Relaxed structures from a DFT study of Cd on Ga's site next to Ge on Ga's site in GaN (P63mc)

They can include metastable forms and reference structures, such as a clean host or a free molecule. Learned potentials proposed many of the starting structures, and made any amorphous part.

A periodic cell (CdGa148GeN150, charge +1, net moment 1 μB), relaxed in HSE06:
300
Lattice="15.9242 0 0 -7.9621 13.7908 0 0 0 15.534" pbc="T T T"
Ga 0.036 1.818 0.003
Ga 9.534 1.848 0.001
Ga 7.942 4.602 -0.001
Ga -4.789 10.128 -0.001
Ga 3.184 12.836 0.008
Ga 6.36 12.848 0.005
Ga -6.365 12.856 0.002
Ga -0.004 12.87 -0.001
N 3.183 1.838 1.949
N 6.37 1.84 1.949
N 9.554 1.839 1.949
N 12.732 1.831 1.878
N 11.137 4.596 1.95
N 9.554 7.354 1.949
N 7.959 10.113 1.95
N 0.001 1.831 1.953
N 1.604 4.598 1.953
N 4.783 4.599 1.952
N 7.958 4.599 1.952
N -3.191 7.365 1.955
N 0.007 7.366 1.954
N 3.186 7.356 1.951
N 6.37 7.356 1.95
N -4.784 10.117 1.953
N -1.593 10.115 1.951
N 1.598 10.119 1.952
N 4.778 10.113 1.951
N -6.372 12.866 1.954
N -3.187 12.872 1.95
N 0.001 12.872 1.951
N 3.186 12.866 1.953
N 6.366 12.871 1.95
N -1.586 4.601 2.205
Ga 1.605 0.907 2.592
Ga 4.777 0.918 2.586
Ga 7.953 0.916 2.589
Ga 11.12 0.899 2.589
Ga 14.347 0.906 2.587
Ga 0.064 3.649 2.619
Ga 3.2 3.676 2.59
Ga 6.368 3.677 2.591
Ga 9.537 3.679 2.594
Ga 12.683 3.664 2.608
Ga 1.597 6.44 2.59
Ga 4.779 6.437 2.588
Ga 7.959 6.438 2.588
Ga 11.143 6.444 2.591
Ga -1.591 6.511 2.618
Ga -3.191 9.209 2.59
Ga 0.004 9.208 2.59
Ga 3.186 9.193 2.589
Ga 6.37 9.192 2.589
Ga 9.552 9.195 2.588
Ga 1.586 11.949 2.594
Ga 4.777 11.942 2.595
Ga 7.965 11.946 2.591
Ga -4.777 11.952 2.592
Ga -1.595 11.954 2.587
N 1.591 0.918 4.542
N 4.777 0.92 4.538
N 7.963 0.92 4.539
N 11.151 0.922 4.53
N 14.324 0.923 4.53
N 3.187 3.677 4.542
N 6.37 3.676 4.541
N 9.553 3.677 4.541
N 12.732 3.666 4.546
N 1.592 6.436 4.544
N 4.777 6.436 4.54
N 7.962 6.436 4.54
N 11.147 6.434 4.542
N -3.187 9.197 4.542
N 0.001 9.198 4.542
N 3.185 9.195 4.541
N 6.369 9.194 4.541
N 9.553 9.194 4.54
N -4.778 11.953 4.542
N -1.593 11.954 4.539
N 1.592 11.955 4.542
N 4.776 11.952 4.542
N 7.96 11.953 4.54
N 0.008 3.673 4.562
N -1.593 6.446 4.563
Ga 0.002 1.829 5.186
Ga 3.187 1.838 5.178
Ga 6.368 1.839 5.178
Ga 9.551 1.839 5.178
Ga 12.737 1.828 5.192
Ga -1.591 4.599 5.18
Ga 1.606 4.603 5.189
Ga 4.78 4.598 5.178
Ga 7.957 4.599 5.179
Ga 11.135 4.602 5.186
Ga -3.195 7.365 5.188
Ga 0.01 7.364 5.188
Ga 3.188 7.357 5.177
Ga 6.369 7.355 5.177
Ga 9.55 7.357 5.177
Ga -4.781 10.116 5.178
Ga -1.593 10.117 5.178
Ga 1.594 10.115 5.179
Ga 4.777 10.11 5.18
Ga 7.961 10.112 5.178
Ga -6.369 12.869 5.179
Ga -3.185 12.873 5.177
Ga -0.003 12.872 5.179
Ga 3.184 12.868 5.178
Ga 6.368 12.867 5.177
N -0.003 1.838 7.134
N 3.184 1.838 7.129
N 6.369 1.838 7.129
N 9.554 1.838 7.127
N 12.738 1.838 7.136
N -1.595 4.596 7.129
N 1.591 4.597 7.137
N 4.777 4.597 7.129
N 7.962 4.597 7.13
N 11.147 4.596 7.133
N -3.186 7.356 7.136
N -0.001 7.356 7.136
N 3.185 7.356 7.128
N 6.369 7.355 7.129
N 9.553 7.355 7.128
N -4.779 10.114 7.129
N -1.593 10.115 7.129
N 1.592 10.114 7.13
N 4.777 10.114 7.13
N 7.961 10.114 7.129
N -6.372 12.871 7.13
N -3.186 12.872 7.129
N -0.001 12.872 7.13
N 3.185 12.873 7.128
N 6.368 12.872 7.127
Ga 1.595 0.917 7.766
Ga 4.777 0.919 7.766
Ga 7.959 0.919 7.766
Ga 11.141 0.917 7.767
Ga 14.332 0.915 7.767
Ga -0.002 3.678 7.771
Ga 3.188 3.676 7.767
Ga 6.368 3.677 7.765
Ga 9.551 3.676 7.766
Ga 12.739 3.68 7.772
Ga -1.593 6.436 7.771
Ga 1.595 6.438 7.767
Ga 4.777 6.436 7.765
Ga 7.96 6.437 7.766
Ga 11.143 6.438 7.767
Ga -3.186 9.199 7.766
Ga -0.001 9.198 7.766
Ga 3.184 9.194 7.766
Ga 6.369 9.193 7.766
Ga 9.553 9.194 7.766
Ga -4.778 11.952 7.765
Ga -1.594 11.953 7.766
Ga 1.59 11.952 7.765
Ga 4.776 11.951 7.766
Ga 7.961 11.951 7.766
N 1.592 0.919 9.718
N 4.776 0.919 9.719
N 7.961 0.92 9.72
N 11.142 0.917 9.718
N 14.331 0.915 9.718
N -0.004 3.678 9.727
N 3.186 3.676 9.717
N 6.369 3.677 9.717
N 9.552 3.675 9.719
N 12.74 3.679 9.727
N -1.594 6.433 9.726
N 1.593 6.437 9.716
N 4.776 6.436 9.717
N 7.961 6.436 9.718
N 11.143 6.435 9.717
N -3.186 9.197 9.716
N -0.001 9.197 9.717
N 3.184 9.194 9.718
N 6.369 9.194 9.718
N 9.553 9.194 9.718
N -4.779 11.953 9.716
N -1.594 11.953 9.718
N 1.591 11.953 9.718
N 4.776 11.952 9.72
N 7.959 11.952 9.719
Ga 0.001 1.834 10.348
Ga 12.737 1.833 10.336
Ga 1.597 4.6 10.348
Ga 11.14 4.6 10.349
Ga -3.19 7.36 10.347
Ga 0.003 7.359 10.348
Ga 3.185 1.839 10.354
Ga 6.367 1.839 10.353
Ga 9.551 1.838 10.354
Ga -1.593 4.599 10.372
Ga 4.777 4.598 10.352
Ga 7.958 4.598 10.351
Ga 3.186 7.355 10.354
Ga 6.368 7.355 10.353
Ga 9.551 7.356 10.354
Ga -4.78 10.115 10.352
Ga -1.594 10.114 10.354
Ga 1.592 10.113 10.352
Ga 4.776 10.11 10.352
Ga 7.961 10.112 10.353
Ga -6.37 12.869 10.351
Ga -3.186 12.871 10.353
Ga -0.003 12.87 10.352
Ga 3.182 12.867 10.351
Ga 6.369 12.867 10.354
N -0.005 1.823 12.303
N 3.181 1.838 12.309
N 6.369 1.838 12.307
N 9.556 1.836 12.315
N 12.734 1.823 12.291
N -1.598 4.595 12.347
N 1.602 4.602 12.297
N 4.78 4.598 12.303
N 7.958 4.598 12.303
N 11.137 4.598 12.305
N -3.198 7.365 12.295
N 0.009 7.363 12.297
N 3.186 7.356 12.308
N 6.369 7.355 12.306
N 9.552 7.355 12.308
N -4.783 10.116 12.303
N -1.594 10.114 12.307
N 1.595 10.116 12.304
N 4.777 10.112 12.306
N 7.96 10.113 12.307
N -6.372 12.867 12.304
N -3.187 12.871 12.306
N -0.001 12.871 12.306
N 3.184 12.869 12.311
N 6.367 12.871 12.315
Ga 1.595 0.91 12.941
Ga 4.776 0.918 12.941
Ga 7.956 0.916 12.939
Ga 11.144 0.912 12.92
Ga 14.325 0.918 12.917
Ga 0.028 3.663 12.93
Ga 3.191 3.678 12.943
Ga 6.367 3.678 12.94
Ga 9.542 3.68 12.94
Ga 12.712 3.656 12.911
Ga 1.593 6.437 12.941
Ga 4.777 6.435 12.942
Ga 7.959 6.436 12.94
Ga 11.145 6.439 12.939
Ga -1.595 6.473 12.929
Ga -3.191 9.202 12.942
Ga 0.002 9.201 12.942
Ga 3.184 9.193 12.941
Ga 6.369 9.192 12.94
Ga 9.553 9.195 12.94
Ga 1.587 11.95 12.938
Ga 4.775 11.944 12.939
Ga 7.964 11.949 12.939
Ga -4.778 11.952 12.94
Ga -1.596 11.952 12.941
N 1.599 0.884 14.895
N 4.78 0.917 14.895
N 7.969 0.916 14.895
N 11.177 0.908 14.917
N 14.266 0.948 14.918
N 12.563 3.513 14.866
N 0.175 3.574 14.853
N 3.224 3.673 14.894
N 6.371 3.674 14.893
N 9.517 3.673 14.894
N 1.592 6.438 14.898
N 4.78 6.437 14.896
N 7.961 6.437 14.895
N 11.152 6.423 14.898
N -1.598 6.649 14.853
N -3.206 9.235 14.894
N 0.017 9.236 14.894
N 3.187 9.197 14.896
N 6.37 9.194 14.894
N 9.55 9.195 14.896
N 4.776 11.946 14.896
N -4.78 11.955 14.893
N -1.593 11.96 14.895
N 1.596 11.965 14.893
N 7.953 11.96 14.896
Ga 3.188 1.836 15.526
Ga 6.368 1.839 15.529
Ge 12.704 1.808 15.519
Cd -1.583 4.614 15.466
Ga 1.639 4.593 15.527
Ga 4.792 4.599 15.532
Ga 11.092 4.59 15.532
Ga -3.204 7.405 15.53
Ga 0.017 7.402 15.528
Ga 3.188 7.356 15.53
Ga 6.369 7.357 15.531
Ga 9.551 7.355 15.529
Ga -1.595 10.122 15.527
Ga 1.602 10.127 15.532
Ga 4.779 10.102 15.532
Ga 7.958 10.111 15.531
Ga -3.187 12.871 15.53

A periodic cell (CdGa148GeN150, charge +1, net moment 1 μB), relaxed in HSE06:
300
Lattice="15.9242 0 0 -7.9621 13.7908 0 0 0 15.534" pbc="T T T"
Ga 0.002 1.801 0.033
Ga 3.185 1.839 0.003
Ga 6.365 1.839 -0.001
Ga 9.532 1.846 0.005
Cd -1.631 4.639 0.02
Ga 1.65 4.631 0.022
Ga 4.789 4.605 0.003
Ga 7.944 4.602 0.002
Ga 11.1 4.584 0.004
Ga 3.192 7.365 0
Ga 6.374 7.357 0
Ga -4.786 10.123 0.002
Ga 1.602 10.128 0.001
Ga 4.781 10.103 0.001
Ga 7.961 10.109 0
Ga 3.182 12.837 0.012
Ga 6.356 12.845 0.01
Ga -6.372 12.859 0.008
Ga -3.187 12.873 0
Ga -0.005 12.87 0.001
N 12.73 1.83 1.882
N 9.559 7.351 1.95
N -1.593 10.114 1.95
N -0.004 1.836 1.963
N 3.18 1.839 1.953
N 6.367 1.839 1.951
N 9.553 1.837 1.95
N 1.596 4.597 1.961
N 4.779 4.598 1.953
N 7.96 4.596 1.953
N 11.148 4.588 1.952
N -3.179 7.352 1.951
N 0.002 7.359 1.953
N 3.186 7.355 1.952
N 6.372 7.355 1.952
N -4.779 10.114 1.953
N 1.596 10.116 1.953
N 4.779 10.112 1.952
N 7.962 10.113 1.951
N -6.372 12.87 1.955
N -3.188 12.872 1.952
N -0.001 12.871 1.952
N 3.185 12.865 1.956
N 6.366 12.871 1.953
N -1.582 4.583 2.16
Ga 1.599 0.913 2.6
Ga 4.776 0.918 2.59
Ga 7.953 0.916 2.591
Ga 11.123 0.903 2.592
Ga 14.339 0.908 2.597
Ga 0.02 3.673 2.643
Ga 3.192 3.678 2.598
Ga 6.369 3.677 2.593
Ga 9.547 3.679 2.596
Ga 12.73 3.684 2.625
Ga -1.584 6.45 2.626
Ga 1.592 6.442 2.597
Ga 4.779 6.437 2.591
Ga 7.964 6.436 2.59
Ga 11.153 6.436 2.59
Ga -3.184 9.194 2.589
Ga 0.001 9.198 2.591
Ga 3.185 9.193 2.591
Ga 6.371 9.191 2.591
Ga 9.556 9.191 2.589
Ga -4.776 11.95 2.593
Ga 1.585 11.947 2.596
Ga 4.775 11.942 2.598
Ga 7.964 11.945 2.594
Ga -1.596 11.951 2.589
N 1.591 0.915 4.547
N 4.776 0.919 4.541
N 7.961 0.919 4.541
N 11.149 0.918 4.533
N 14.324 0.922 4.537
N 3.188 3.677 4.547
N 6.37 3.676 4.542
N 9.551 3.676 4.543
N 1.593 6.435 4.548
N 4.779 6.435 4.542
N 7.963 6.435 4.541
N 11.149 6.432 4.542
N -3.187 9.194 4.541
N 0.001 9.197 4.542
N 3.186 9.195 4.542
N 6.37 9.193 4.542
N 9.554 9.193 4.54
N -4.778 11.952 4.542
N -1.594 11.953 4.54
N 1.591 11.953 4.543
N 4.776 11.95 4.544
N 7.96 11.952 4.542
N 0.019 3.665 4.585
N 12.723 3.659 4.566
N -1.591 6.449 4.575
Ga 0.003 1.831 5.195
Ga 3.186 1.838 5.182
Ga 6.368 1.838 5.18
Ga 9.551 1.838 5.178
Ga 12.733 1.831 5.199
Ga -1.591 4.595 5.171
Ga 1.603 4.599 5.197
Ga 4.78 4.598 5.18
Ga 7.959 4.598 5.18
Ga 11.138 4.596 5.189
Ga -3.188 7.36 5.189
Ga 0.004 7.361 5.191
Ga 3.187 7.356 5.178
Ga 6.371 7.354 5.178
Ga 9.554 7.354 5.176
Ga -4.778 10.112 5.177
Ga -1.593 10.114 5.177
Ga 1.593 10.113 5.179
Ga 4.778 10.109 5.181
Ga 7.962 10.11 5.179
Ga -6.369 12.867 5.182
Ga -3.186 12.871 5.179
Ga -0.003 12.871 5.18
Ga 3.183 12.867 5.179
Ga 6.368 12.867 5.18
N -0.002 1.833 7.143
N 3.184 1.838 7.133
N 6.369 1.838 7.131
N 9.553 1.837 7.129
N 12.737 1.833 7.143
N -1.595 4.595 7.131
N 1.596 4.598 7.145
N 4.778 4.597 7.132
N 7.961 4.596 7.131
N 11.143 4.596 7.137
N -3.189 7.357 7.138
N 0.002 7.358 7.14
N 3.188 7.357 7.129
N 6.37 7.355 7.13
N 9.552 7.355 7.128
N -4.78 10.114 7.129
N -1.594 10.115 7.128
N 1.594 10.115 7.13
N 4.778 10.113 7.132
N 7.962 10.113 7.131
N -6.371 12.87 7.133
N -3.186 12.872 7.131
N -0.001 12.872 7.131
N 3.184 12.871 7.129
N 6.369 12.869 7.13
Ga 1.595 0.916 7.768
Ga 4.777 0.918 7.767
Ga 7.959 0.918 7.767
Ga 11.14 0.915 7.768
Ga 14.331 0.912 7.769
Ga -0.002 3.678 7.766
Ga 3.189 3.676 7.768
Ga 6.369 3.677 7.766
Ga 9.55 3.675 7.767
Ga 12.738 3.679 7.766
Ga -1.593 6.435 7.763
Ga 1.597 6.44 7.765
Ga 4.779 6.436 7.766
Ga 7.962 6.436 7.765
Ga 11.142 6.438 7.765
Ga -3.186 9.198 7.764
Ga -0.001 9.199 7.764
Ga 3.185 9.194 7.766
Ga 6.37 9.193 7.766
Ga 9.554 9.193 7.765
Ga 4.776 11.95 7.766
Ga 7.962 11.949 7.767
Ga -4.777 11.951 7.766
Ga -1.594 11.952 7.765
Ga 1.59 11.951 7.765
N 1.593 0.918 9.722
N 4.776 0.92 9.721
N 7.96 0.92 9.721
N 11.139 0.915 9.72
N 14.33 0.913 9.72
N -0.003 3.678 9.727
N 3.188 3.676 9.72
N 6.369 3.677 9.72
N 9.55 3.674 9.72
N 12.737 3.677 9.723
N -1.593 6.437 9.721
N 1.598 6.44 9.714
N 4.778 6.436 9.719
N 7.962 6.436 9.719
N 11.141 6.436 9.715
N -3.186 9.2 9.715
N -0.001 9.202 9.714
N 3.185 9.195 9.719
N 6.37 9.194 9.72
N 9.553 9.194 9.719
N -4.779 11.953 9.719
N -1.594 11.954 9.719
N 1.591 11.953 9.719
N 4.776 11.952 9.722
N 7.96 11.951 9.722
Ga -0.001 1.833 10.339
Ga 12.735 1.832 10.331
Ga 1.6 4.604 10.336
Ga 11.139 4.6 10.345
Ga -3.192 7.362 10.339
Ga 0.006 7.363 10.338
Ga 3.186 1.839 10.354
Ga 6.367 1.839 10.353
Ga 9.549 1.838 10.354
Ga -1.598 4.601 10.352
Ga 4.779 4.599 10.352
Ga 7.958 4.598 10.352
Ga 3.188 7.358 10.353
Ga 6.37 7.355 10.353
Ga 9.552 7.356 10.354
Ga -4.779 10.114 10.352
Ga -1.594 10.115 10.352
Ga 1.593 10.114 10.351
Ga 4.777 10.111 10.352
Ga 7.962 10.111 10.354
Ga -6.37 12.869 10.352
Ga -3.186 12.871 10.353
Ga -0.003 12.871 10.352
Ga 3.182 12.867 10.352
Ga 6.368 12.866 10.354
N -0.009 1.827 12.302
N 3.179 1.84 12.311
N 6.367 1.839 12.309
N 9.555 1.836 12.317
N 12.734 1.821 12.285
N -1.604 4.599 12.33
N 1.602 4.607 12.291
N 4.778 4.599 12.307
N 7.958 4.597 12.306
N 11.137 4.598 12.3
N -3.2 7.366 12.285
N 0.017 7.368 12.283
N 3.189 7.358 12.308
N 6.371 7.355 12.308
N 9.554 7.355 12.31
N -4.782 10.118 12.305
N -1.593 10.115 12.306
N 1.597 10.118 12.304
N 4.779 10.113 12.307
N 7.962 10.114 12.309
N -6.373 12.872 12.308
N -3.188 12.873 12.308
N -0.002 12.872 12.307
N 3.184 12.87 12.312
N 6.368 12.872 12.318
Ga 1.592 0.916 12.935
Ga 4.775 0.919 12.941
Ga 7.956 0.916 12.94
Ga 11.144 0.912 12.92
Ga 14.32 0.918 12.915
Ga 0.014 3.678 12.875
Ga 3.188 3.681 12.936
Ga 6.367 3.678 12.94
Ga 9.544 3.679 12.94
Ga 12.71 3.654 12.904
Ga 1.594 6.445 12.935
Ga 4.779 6.438 12.942
Ga 7.961 6.436 12.942
Ga 11.149 6.438 12.936
Ga -1.59 6.481 12.907
Ga -3.189 9.2 12.938
Ga 0.003 9.202 12.939
Ga 3.185 9.196 12.941
Ga 6.37 9.192 12.941
Ga 9.555 9.194 12.941
Ga 4.774 11.945 12.94
Ga 7.963 11.949 12.941
Ga -4.778 11.953 12.94
Ga -1.596 11.953 12.941
Ga 1.587 11.951 12.94
N 12.575 3.505 14.844
N 0.202 3.57 14.815
N -1.573 6.635 14.81
N 1.582 0.911 14.895
N 4.771 0.921 14.897
N 7.965 0.917 14.896
N 11.176 0.907 14.918
N 14.262 0.949 14.918
N 3.203 3.676 14.893
N 6.364 3.674 14.894
N 9.52 3.671 14.895
N 1.596 6.446 14.895
N 4.78 6.439 14.898
N 7.964 6.435 14.896
N 11.16 6.418 14.895
N -3.198 9.223 14.892
N 0.019 9.237 14.892
N 3.188 9.2 14.896
N 6.372 9.194 14.895
N 9.554 9.193 14.897
N 4.775 11.947 14.897
N -4.783 11.961 14.895
N -1.596 11.961 14.895
N 1.594 11.966 14.895
N 7.952 11.962 14.898
Ge 12.697 1.81 15.527
Ga -3.189 7.387 15.531
Ga 0.015 7.404 15.531
Ga 9.559 7.351 15.531
Ga -1.591 10.122 15.529

A periodic cell (CdGa148GeN150), relaxed in HSE06:
300
Lattice="15.9242 0 0 -7.9621 13.7908 0 0 0 15.534" pbc="T T T"
Ga 0.033 1.841 0.001
Ga 9.538 1.85 0.002
Cd -1.579 4.617 0.006
Ga 4.789 4.599 0
Ga 7.946 4.601 0.001
Ga 11.109 4.586 0.002
Ga 6.37 7.356 -0.001
Ga -4.786 10.125 0.001
Ga 1.6 10.124 0
Ga 4.779 10.103 0
Ga 3.185 12.84 0.01
Ga -6.366 12.86 0.004
Ga -0.003 12.87 0
Ga 6.361 12.857 0.006
N 3.183 1.838 1.949
N 12.731 1.834 1.879
N 0 1.837 1.953
N 6.37 1.839 1.95
N 9.554 1.839 1.95
N 1.595 4.595 1.953
N 4.781 4.598 1.954
N 7.959 4.598 1.954
N 11.141 4.592 1.954
N -3.186 7.36 1.954
N -0.001 7.36 1.952
N 3.184 7.355 1.951
N 6.37 7.356 1.952
N 9.555 7.354 1.951
N -4.782 10.116 1.955
N -1.593 10.115 1.95
N 1.596 10.117 1.954
N 4.778 10.113 1.952
N 7.96 10.114 1.951
N -6.372 12.868 1.956
N -3.187 12.872 1.952
N 0 12.872 1.953
N 3.185 12.867 1.956
N 6.366 12.872 1.952
N -1.594 4.596 2.178
Ga 1.595 0.917 2.589
Ga 4.775 0.92 2.585
Ga 7.955 0.917 2.589
Ga 11.129 0.908 2.587
Ga 14.346 0.917 2.583
Ga 0.009 3.679 2.623
Ga 3.185 3.679 2.587
Ga 6.367 3.678 2.591
Ga 9.548 3.682 2.594
Ga 12.732 3.694 2.619
Ga -1.592 6.448 2.621
Ga 1.586 6.434 2.584
Ga 4.776 6.436 2.587
Ga 7.962 6.437 2.588
Ga 11.152 6.439 2.587
Ga -3.187 9.195 2.588
Ga -0.001 9.194 2.586
Ga 3.183 9.191 2.588
Ga 6.37 9.192 2.589
Ga 9.554 9.193 2.587
Ga 1.586 11.948 2.594
Ga 4.777 11.945 2.594
Ga 7.964 11.949 2.59
Ga -4.777 11.952 2.591
Ga -1.595 11.95 2.587
N 1.592 0.916 4.542
N 4.777 0.919 4.539
N 7.962 0.919 4.54
N 11.149 0.919 4.531
N 14.323 0.923 4.53
N 3.188 3.677 4.541
N 6.369 3.676 4.542
N 9.549 3.677 4.543
N 1.591 6.436 4.543
N 4.778 6.436 4.54
N 7.961 6.436 4.541
N 11.147 6.434 4.543
N -3.188 9.198 4.542
N 0.001 9.199 4.541
N 3.185 9.195 4.541
N 6.369 9.194 4.541
N 9.552 9.194 4.54
N -4.778 11.953 4.543
N -1.593 11.954 4.54
N 1.592 11.954 4.543
N 4.776 11.951 4.542
N 7.959 11.952 4.541
N 0.018 3.666 4.577
N 12.717 3.659 4.566
N -1.594 6.457 4.577
Ga 0.002 1.835 5.186
Ga 3.185 1.839 5.175
Ga 6.368 1.839 5.177
Ga 9.552 1.839 5.176
Ga 12.735 1.833 5.194
Ga -1.592 4.598 5.158
Ga 1.599 4.598 5.187
Ga 4.777 4.597 5.176
Ga 7.958 4.598 5.179
Ga 11.138 4.597 5.187
Ga -3.189 7.362 5.188
Ga 0.003 7.361 5.187
Ga 3.184 7.354 5.174
Ga 6.369 7.355 5.177
Ga 9.554 7.355 5.176
Ga -4.779 10.114 5.176
Ga -1.593 10.114 5.175
Ga 1.592 10.113 5.177
Ga 4.777 10.11 5.179
Ga 7.961 10.112 5.178
Ga -6.37 12.87 5.178
Ga -3.186 12.872 5.177
Ga -0.003 12.871 5.178
Ga 3.184 12.869 5.177
Ga 6.368 12.871 5.175
N -0.002 1.833 7.136
N 3.185 1.838 7.128
N 6.369 1.838 7.13
N 9.554 1.837 7.128
N 12.737 1.833 7.14
N -1.595 4.596 7.123
N 1.596 4.598 7.138
N 4.778 4.597 7.129
N 7.961 4.597 7.131
N 11.142 4.597 7.137
N -3.19 7.358 7.139
N 0.003 7.359 7.138
N 3.187 7.357 7.127
N 6.369 7.356 7.13
N 9.551 7.356 7.128
N -4.78 10.115 7.129
N -1.593 10.116 7.128
N 1.593 10.115 7.129
N 4.777 10.114 7.131
N 7.961 10.114 7.13
N -6.371 12.87 7.13
N -3.186 12.872 7.13
N -0.001 12.872 7.131
N 3.184 12.871 7.128
N 6.368 12.87 7.126
Ga 1.594 0.918 7.765
Ga 4.776 0.919 7.766
Ga 7.96 0.919 7.767
Ga 11.142 0.917 7.768
Ga 14.332 0.914 7.767
Ga -0.003 3.679 7.761
Ga 3.187 3.676 7.765
Ga 6.368 3.678 7.766
Ga 9.551 3.676 7.767
Ga 12.741 3.681 7.764
Ga -1.593 6.434 7.761
Ga 1.596 6.438 7.764
Ga 4.777 6.436 7.765
Ga 7.961 6.436 7.766
Ga 11.142 6.438 7.766
Ga -3.186 9.198 7.765
Ga -0.001 9.197 7.765
Ga 3.184 9.193 7.765
Ga 6.369 9.193 7.766
Ga 9.554 9.194 7.765
Ga -4.778 11.952 7.765
Ga -1.594 11.952 7.766
Ga 1.591 11.951 7.765
Ga 4.777 11.951 7.765
Ga 7.961 11.951 7.765
N 1.595 0.917 9.716
N 4.777 0.919 9.719
N 7.961 0.92 9.721
N 11.141 0.916 9.719
N 14.331 0.913 9.715
N -0.002 3.677 9.718
N 3.189 3.675 9.715
N 6.37 3.677 9.718
N 9.551 3.674 9.72
N 12.739 3.678 9.719
N -1.593 6.435 9.717
N 1.597 6.439 9.711
N 4.778 6.436 9.717
N 7.961 6.436 9.719
N 11.141 6.436 9.715
N -3.186 9.2 9.714
N -0.001 9.2 9.714
N 3.185 9.195 9.718
N 6.369 9.194 9.719
N 9.553 9.194 9.718
N -4.778 11.953 9.717
N -1.593 11.953 9.719
N 1.592 11.953 9.719
N 4.776 11.952 9.721
N 7.96 11.952 9.719
Ga 0.001 1.835 10.344
Ga 12.738 1.835 10.334
Ga 1.597 4.6 10.342
Ga 11.143 4.6 10.348
Ga -3.189 7.359 10.343
Ga 0.004 7.359 10.342
Ga 3.184 1.839 10.356
Ga 6.367 1.839 10.355
Ga 9.552 1.839 10.356
Ga -1.592 4.599 10.364
Ga 4.777 4.597 10.354
Ga 7.96 4.598 10.354
Ga 3.185 7.355 10.355
Ga 6.369 7.354 10.354
Ga 9.553 7.356 10.356
Ga -4.778 10.114 10.354
Ga -1.594 10.113 10.355
Ga 1.592 10.113 10.353
Ga 4.776 10.111 10.353
Ga 7.962 10.112 10.354
Ga -6.369 12.871 10.353
Ga -3.186 12.871 10.354
Ga -0.002 12.87 10.354
Ga 3.183 12.869 10.354
Ga 6.369 12.869 10.355
N -0.005 1.82 12.292
N 3.182 1.839 12.309
N 6.37 1.838 12.309
N 9.557 1.836 12.317
N 12.736 1.823 12.284
N -1.596 4.596 12.326
N 1.607 4.605 12.284
N 4.781 4.598 12.304
N 7.96 4.597 12.306
N 11.139 4.599 12.299
N -3.2 7.366 12.284
N 0.014 7.365 12.284
N 3.189 7.357 12.307
N 6.37 7.355 12.307
N 9.552 7.355 12.309
N -4.782 10.116 12.304
N -1.593 10.114 12.307
N 1.596 10.117 12.305
N 4.778 10.113 12.307
N 7.96 10.114 12.309
N -6.371 12.868 12.305
N -3.186 12.872 12.307
N -0.001 12.871 12.308
N 3.184 12.871 12.313
N 6.367 12.871 12.316
Ga 1.591 0.915 12.943
Ga 4.774 0.919 12.943
Ga 7.958 0.917 12.942
Ga 11.15 0.916 12.923
Ga 14.327 0.923 12.917
Ga 0.027 3.668 12.928
Ga 3.186 3.681 12.944
Ga 6.368 3.679 12.943
Ga 9.55 3.682 12.944
Ga 12.722 3.66 12.914
Ga 1.59 6.436 12.939
Ga 4.777 6.435 12.943
Ga 7.961 6.436 12.943
Ga 11.151 6.438 12.939
Ga -1.593 6.47 12.926
Ga -3.189 9.196 12.944
Ga 0.002 9.195 12.944
Ga 3.184 9.193 12.943
Ga 6.37 9.192 12.942
Ga 9.555 9.194 12.943
Ga 1.588 11.95 12.941
Ga 4.776 11.946 12.942
Ga -4.779 11.951 12.943
Ga -1.595 11.95 12.943
Ga 7.965 11.951 12.941
N 12.559 3.51 14.844
N 0.18 3.575 14.82
N -1.595 6.651 14.818
N 1.597 0.885 14.896
N 4.779 0.917 14.896
N 7.97 0.917 14.897
N 11.179 0.908 14.919
N 14.266 0.95 14.915
N 3.224 3.676 14.894
N 6.372 3.675 14.895
N 9.519 3.675 14.896
N 1.593 6.438 14.894
N 4.781 6.438 14.897
N 7.962 6.437 14.897
N 11.154 6.423 14.896
N -3.206 9.232 14.895
N 0.019 9.235 14.894
N 3.188 9.197 14.897
N 6.37 9.194 14.895
N 9.55 9.195 14.897
N 4.777 11.947 14.898
N -4.781 11.955 14.895
N -1.593 11.959 14.896
N 1.597 11.965 14.895
N 7.952 11.96 14.898
Ga 3.183 1.839 15.526
Ga 6.368 1.839 15.531
Ge 12.707 1.822 15.52
Ga 1.621 4.588 15.524
Ga -3.185 7.39 15.527
Ga 0.003 7.388 15.524
Ga 3.182 7.353 15.53
Ga 9.558 7.352 15.53
Ga -1.594 10.116 15.527
Ga 7.959 10.112 15.532
Ga -3.187 12.871 15.531
